crystal  symmetry  method  formation energy [eV per atom]
AgIIn$_2$Po$_3$  Cm, no. 8  r2SCAN+rVV10  -0.26
Al$_3$Ga$_2$Sc$_2$  C2/m, no. 12  r²SCAN  -0.49
In$_3$Ti$_3$Zr$_2$  Immm, no. 71  r²SCAN  -0.26
orthorhombic Al4NiDy  Cmcm  r²SCAN  -0.59
O$_7$Se$_2$VZn  P2$_1$/c, no. 14  r2SCAN+U  -1.50
La$_4$ScTe$_5$  I4/mmm, no. 139  r2SCAN+rVV10  -1.69
CuLa$_2$Mg$_4$Pt  Amm2, no. 38  r²SCAN  -0.46
CsF$_6$H$_2$Pu  C2/c, no. 15  r²SCAN  -2.94
Ga$_{11}$PdSr  C2/m, no. 12  r²SCAN  -0.17
B$_2$Co$_5$Sc$_2$Sn  P4/mbm, no. 127  r²SCAN  -0.41
Y2CoNi3  R-3m  r²SCAN  -0.26
Ca$_3$Sb$_3$Sr  P2$_1$3, no. 198  r2SCAN+rVV10  -1.18
NaNpN2  C2/m  r²SCAN  -1.16
GdRu4Sn6  I-42m  r²SCAN  -0.33
AuF$_8$Pd$_2$  C2/m, no. 12  r²SCAN  -1.26
Ru$_2$ZnZr  P4/mmm, no. 123  r²SCAN  -0.34